Calculated properties

Task: estimate the HSE06-D3(BJ)//r2SCAN+rVV10 result for the etch step (*N)2(*NH)SiF + HF(g) → (*N)2SiF2···*NH2 (HF adding across the Si-N back bond (to *NH)) on β-Si₃N₄(0001) with surface group densities of 6.0 nm⁻² for OH and 6.0 nm⁻² for NH (1.50 nm² supercell) (remark: one edge is a state of the slab's back; the surface is metastable, as it has a lower form).
Answer: calculated E_gap (thin slab, incl. surface states, before reaction) 4.99 eV, HOMO level of the slab before the etch step (E_vac = 0) -7.22 eV, lowest unoccupied level of the slab relative to the vacuum level before reaction -2.22 eV, calculated band gap of the thin slab at the transition state, including surface states 5.03 eV and calculated electronic gap of the thin slab model with surface-bound products, counting surface states 5.01 eV

Task: estimate the HSE06-D3(BJ)//r2SCAN+rVV10 result for the etch step (*O)3SiF + HCl(g) → (*O)2SiClF + *OH (HCl breaking the Si-O back bond) on amorphous SiO2 with 1.4 free OH per nm² (at the Si that starts bonded to F at 1.58, O at 1.63, O at 1.63 and O at 1.65 Å, whose 1.65 Å bond breaks, 1.45 nm² cell) (remark: one patch of a glass that a learned potential made; one site of one small amorphous model; other bonds change too; the surface is metastable, as it has a lower form).
Answer: calculated band gap of the thin slab at the transition state, including surface states 6.03 eV and calculated electronic gap of the thin slab model with surface-bound products, counting surface states 6.98 eV

Q: What does HSE06-D3(BJ)//r2SCAN+rVV10 give for the etch step (*Si)2(*SiH)SiF + HF(g) → (*Si)2SiF2 + *SiH2 (HF breaking the Si-Si dimer bond; doped with P; P in place of a subsurface Si, two bonds from the site) on Si(100)-(2×1), with one H on each dimer atom (1.18 nm² cell) (remark: a state is metallic, and so sensitive to the k-mesh; its electronic state is in doubt; its k-points omit Γ, so the gap may be too wide)?
A: The calculated E_gap (thin slab, incl. surface states, before reaction) is 0.00 eV and the calculated band gap of the thin slab at the transition state, including surface states is 0.00 eV.

Q: What does HSE06-D3(BJ)//r2SCAN+rVV10 give for the etch step (*Cl)2(*N)GaCl → the surface without it + GaCl3(g) (GaCl3 leaving; once the site has reacted with 3 Cl2) on bare GaN(10-10) (0.99 nm² cell)?
A: The calculated E_gap (thin slab, incl. surface states, before reaction) is 2.33 eV, the HOMO level of the slab before the etch step (E_vac = 0) is -6.49 eV, the lowest unoccupied level of the slab relative to the vacuum level before reaction is -4.17 eV, the calculated thin-slab band gap including surface states after the reaction step and removal of any gaseous product is 2.52 eV, the highest occupied energy level of the slab relative to vacuum after the reaction step and removal of any gaseous product is -5.87 eV and the lowest unoccupied eigenvalue of the reacted slab, referenced to the vacuum level, with no gas-phase products present is -3.35 eV.

Task: estimate the HSE06-D3(BJ)//r2SCAN+rVV10 result for the etch step (*C)3Si(OH) + HCl(g) → (*C)2SiCl(OH) + *CH (HCl breaking the Si-C back bond) on 4H-SiC(0001) with all surface Si atoms passivated by one OH each (0.98 nm² supercell) (remark: on the hexagonally stacked one of this polytype's two terraces).
Answer: calculated E_gap (thin slab, incl. surface states, before reaction) 3.38 eV, HOMO level of the slab before the etch step (E_vac = 0) -6.29 eV, lowest unoccupied level of the slab relative to the vacuum level before reaction -2.91 eV and calculated electronic gap of the thin slab model with surface-bound products, counting surface states 3.33 eV

Q: What does HSE06-D3(BJ)//r2SCAN+rVV10 give for the etch step (*Si)SiF3 → *SiF + SiF2(g) (SiF2 leaving; once the site has reacted with 2 F2) on dimerized Si₀.₅Ge₀.₅(100)-(2×1) with all dimer atoms singly capped by fluorine (at the Si that starts bonded to F at 1.56, F at 1.58, F at 1.59 and Si at 2.34 Å, whose 1.59 Å bond breaks, whose 2.34 Å bond breaks, 1.22 nm² cell) (remark: its k-points omit Γ, so the gap may be too wide; may include the relief of strain in an etched pit; one random arrangement of the alloy)?
A: The calculated thin-slab band gap including surface states after the reaction step and removal of any gaseous product is 2.06 eV, the highest occupied energy level of the slab relative to vacuum after the reaction step and removal of any gaseous product is -7.48 eV and the lowest unoccupied eigenvalue of the reacted slab, referenced to the vacuum level, with no gas-phase products present is -5.42 eV.

Task: estimate the HSE06-D3(BJ)//r2SCAN+rVV10 result for the etch step *Al + *NH2 + HF(g) → *Al-F + NH3(g) (HF turning NH2 into NH3) on AlN(101̄0) surface with one NH₂ on every surface Al atom and one H on every surface N atom (0.93 nm² supercell).
Answer: calculated E_gap (thin slab, incl. surface states, before reaction) 4.92 eV, HOMO level of the slab before the etch step (E_vac = 0) -5.92 eV, lowest unoccupied level of the slab relative to the vacuum level before reaction -1.00 eV, calculated thin-slab band gap including surface states after the reaction step and removal of any gaseous product 4.92 eV, highest occupied energy level of the slab relative to vacuum after the reaction step and removal of any gaseous product -6.24 eV and lowest unoccupied eigenvalue of the reacted slab, referenced to the vacuum level, with no gas-phase products present -1.32 eV